Computed values

Compound	Theory	Formation energy from the elements [eV atom⁻¹]	measured
perovskite TlMnO$_{3}$	r2SCAN+U	-1.43	-
γ-diindium triselenide	r2SCAN	-0.69	In2Se3 (phase not stated): formation enthalpy -82 kcal/mol (298 K)